Computed values

Within r2SCAN meta-GGA, chalcopyrite BeSiAs₂ is found to have a density of 4.09 g/cm³, an energy above competing phases of -116 meV/atom and a cohesive energy of 3.84 eV/atom.
LiZnCl₃ (P1̄) (no spin) was studied in r2SCAN+rVV10, where its density equals 2.66 g/cm³ and its cohesive energy equals 3.12 eV/atom.
Within r2SCAN meta-GGA, RbAs (P2₁2₁2₁) is found to have a density of 3.81 g/cm³, an energy above competing phases of -18 meV/atom and a cohesive energy of 2.38 eV/atom.
SrLa₃MgAlO₈ (Amm2) was studied in r2SCAN meta-GGA, where its density equals 6.17 g/cm³, its energy above competing phases equals 5 meV/atom and its cohesive energy equals 6.43 eV/atom.
BaBeSiO₄ (Cm) was studied in r2SCAN meta-GGA, where its density equals 4.14 g/cm³, its energy above competing phases equals 9 meV/atom and its cohesive energy equals 6.28 eV/atom.
GaCr₄Se₈ (F4̄3m) was studied in r2SCAN meta-GGA, where its density equals 5.35 g/cm³, its energy above competing phases equals 4 meV/atom, its cohesive energy equals 3.63 eV/atom and its states at Fermi level equals 0.65 per eV per atom.
Within r2SCAN meta-GGA, GdScO₃ (Ibca) is found to have a density of 6.03 g/cm³, an energy above competing phases of 63 meV/atom and a cohesive energy of 7.05 eV/atom. When GdScO3 (perovskite, Pnma) is measured, the density is 6.638 g/cm³ (from unit-cell volume).
TaMo5 (C2/m) was studied in DFT (PBEsol), where its density equals 11.68 g/cm³, its energy above competing phases equals 2 meV/atom and its states at Fermi level equals 0.51 per eV per atom.
La₆AlSi₂ (Immm) was studied in r2SCAN meta-GGA, where its density equals 5.50 g/cm³, its energy above competing phases equals 20 meV/atom, its cohesive energy equals 4.55 eV/atom and its states at Fermi level equals 0.80 per eV per atom.
Within r2SCAN meta-GGA, G-phase Mg₆Ni₁₆Si₇ is found to have a density of 6.06 g/cm³, an energy above competing phases of -59 meV/atom, a cohesive energy of 4.57 eV/atom and a states at Fermi level of 0.58 per eV per atom.
stannite-type Ag₂ZnSnS₄ was studied in r2SCAN meta-GGA, where its density equals 4.78 g/cm³, its energy above competing phases equals 20 meV/atom and its cohesive energy equals 3.27 eV/atom. Experiment gives Ag2ZnSnS4 (pirquitasite, I-4) a density of 4.822 g/cm³ (calculated from X-ray cell, X-ray diffraction).
Ba2InO3Cl (P4/nmm) was studied in r2SCAN meta-GGA, where its density equals 5.80 g/cm³, its energy above competing phases equals -32 meV/atom and its cohesive energy equals 4.90 eV/atom.
Ba2RuO3 (Immm) was studied in r2SCAN meta-GGA, where its density equals 6.68 g/cm³, its energy above competing phases equals 87 meV/atom and its cohesive energy equals 5.32 eV/atom.
HfGa₂ (I4₁/amd) was studied in r2SCAN meta-GGA, where its density equals 10.24 g/cm³, its energy above competing phases equals -6 meV/atom, its cohesive energy equals 4.51 eV/atom and its states at Fermi level equals 0.29 per eV per atom.
Within r2SCAN meta-GGA, AgHg₂AlSe₄ (I4̄2m) is found to have a density of 6.56 g/cm³, an energy above competing phases of 8 meV/atom and a cohesive energy of 2.68 eV/atom.
Within r2SCAN meta-GGA, Dy₃Ni₃Ga₈ (Immm) is found to have a density of 8.62 g/cm³, an energy above competing phases of 19 meV/atom and a states at Fermi level of 0.38 per eV per atom.
Within r2SCAN meta-GGA, ErSF (P4/nmm) is found to have a density of 7.72 g/cm³ and an energy above competing phases of -3 meV/atom. In the lab, it shows a density of 7.63 g/cm³ (tetragonal PbFCl type, X-ray density).
Ti₃Si (Cmcm) was studied in r2SCAN meta-GGA, where its density equals 4.40 g/cm³, its energy above competing phases equals 57 meV/atom, its cohesive energy equals 5.16 eV/atom and its states at Fermi level equals 0.96 per eV per atom.
Within r2SCAN+rVV10, Mg₄TeSe₂S (P4̄m2) is found to have a density of 3.22 g/cm³, an energy above competing phases of 48 meV/atom and a cohesive energy of 3.65 eV/atom.
Within r2SCAN+rVV10, Ag₃AsSe₄ (Pmn2₁) is found to have a density of 6.02 g/cm³, an energy above competing phases of 39 meV/atom and a cohesive energy of 3.00 eV/atom.
Nb₂B₅ (C2/c) was studied in r2SCAN meta-GGA, where its density equals 6.39 g/cm³, its energy above competing phases equals 80 meV/atom, its cohesive energy equals 6.86 eV/atom and its states at Fermi level equals 0.26 per eV per atom.
Ag₂ZnGeTe₄ (I4̄) was studied in r2SCAN+rVV10, where its density equals 5.99 g/cm³, its energy above competing phases equals -1 meV/atom and its cohesive energy equals 2.94 eV/atom.
Bi₁₅Zr₁₆SbO₅₆ (R3̄m) was studied in r2SCAN meta-GGA, where its density equals 7.43 g/cm³ and its cohesive energy equals 5.81 eV/atom.
Within r2SCAN+rVV10, Pb2Ti3O8 (C2/m) is found to have a density of 6.43 g/cm³, an energy above competing phases of 39 meV/atom and a cohesive energy of 6.11 eV/atom.
Within r2SCAN meta-GGA, Mg2AuGa (Fm-3m) is found to have a density of 7.32 g/cm³, a cohesive energy of 2.78 eV/atom and a states at Fermi level of 0.31 per eV per atom.
Cd₃ZnS₄ (P4̄3m) was studied in r2SCAN+rVV10, where its density equals 4.70 g/cm³, its energy above competing phases equals 12 meV/atom and its cohesive energy equals 3.06 eV/atom.
Pd₂AuGa (I4/mmm) was studied in r2SCAN+rVV10, where its density equals 13.14 g/cm³, its energy above competing phases equals 76 meV/atom, its cohesive energy equals 4.35 eV/atom and its states at Fermi level equals 0.25 per eV per atom.
TbPt2Be2 (P4/nmm) was studied in r2SCAN meta-GGA, where its density equals 12.44 g/cm³, its energy above competing phases equals -8 meV/atom and its states at Fermi level equals 0.38 per eV per atom.
Fe₃Ni₃P₂ (C2) was studied in r2SCAN meta-GGA, where its density equals 7.57 g/cm³, its energy above competing phases equals 4 meV/atom, its cohesive energy equals 4.71 eV/atom and its states at Fermi level equals 0.44 per eV per atom.
Within r2SCAN meta-GGA, HfPt₄ (I4/m) is found to have a density of 19.80 g/cm³, an energy above competing phases of 151 meV/atom, a cohesive energy of 6.61 eV/atom and a states at Fermi level of 0.95 per eV per atom.
Within r2SCAN meta-GGA, Li₂Rh₃B₂ (Pbam) is found to have a density of 7.43 g/cm³, an energy above competing phases of -38 meV/atom, a cohesive energy of 5.08 eV/atom and a states at Fermi level of 0.16 per eV per atom.
Cu3SI (P21) was studied in r2SCAN+rVV10, where its density equals 6.04 g/cm³, its energy above competing phases equals 43 meV/atom and its cohesive energy equals 3.55 eV/atom.